With rev-vdW-DF2, we obtain for the reaction CCHCH(O)CHCC* → CCHCH(O)CCC* + H* on Ru(10-11) (remark: not checked against measurements) a reaction energy with each species adsorbed separately of 0.34 eV.

With r2SCAN+rVV10, we obtain for the reaction Mo(NMe2)4 → Mo(NMe2)3* + NMe2* (Mo(NMe2)4 = tetrakis(dimethylamido)molybdenum) at a full inhibitor layer of acetylacetone (enol) (bound by Hacac → C5H7O2* + ½ H2; 3.3 per nm²), less one molecule per cell, on clean Mo(110) surface (1.54 nm² surface unit cell) (remark: not checked against measurements; a product has no bond to the surface, and might desorb) a ΔE, separated reactants → adsorbed products of -0.12 eV.

With r2SCAN+rVV10, we obtain for the reaction [C5HF6O2]* + HfCl4 → Cl* + [C5HF6O2]HfCl3* at a full inhibitor layer of hexafluoroacetylacetone (enol) (bound by Hhfac → C5HO2F6* + ½ H2; 2.7 per nm²) on bare Cu(111) (1.48 nm² cell) (remark: not checked against measurements; a product has no bond to the surface, and might desorb) a ΔE, separated reactants → adsorbed products of -1.41 eV.